Computed values

## BN (space group Fmm2, no. 42), +3% shear strain between [100] and [010]
HSE06+BSE results
remark: doubtful: the k-points may have missed a band edge, or a crossing of bands
Eb^exc of the direct-exciton ground state: 0.730 eV
experiment: unstrained BN (hBN, P63/mmc): exciton binding energy = 149 meV (single crystal, optical absorption and cathodoluminescence)

## KCsI₂O₆ (space group Pm, no. 6), -0.75% biaxial strain in the (001) plane
HSE06+BSE results
Eb^exc of the direct-exciton ground state: 0.681 eV
first bright exciton energy EX: 3.443 eV
index of refraction at 589 nm (excitons included): 1.950

## SrBi2HfO6 (space group R3)
HSE06+BSE results
Eb^exc of the direct-exciton ground state: 0.512 eV
first bright exciton energy EX: 3.852 eV
onset of the high-absorption region (α ≥ 10/μm): 3.675 eV
R(589 nm): 17.30 %
index of refraction n for 589 nm light: 2.424

## Ne (space group Im3̄m, no. 229)
HSE06+BSE results
Eb^exc of the direct-exciton ground state: 3.939 eV
first bright exciton energy EX: 10.75 eV
index of refraction at 589 nm (excitons included): 1.163
experiment: Ne (solid, Fm-3m): exciton binding energy = 4.12 eV (n=1 bulk exciton, J=1/2, gap minus n=1 energy)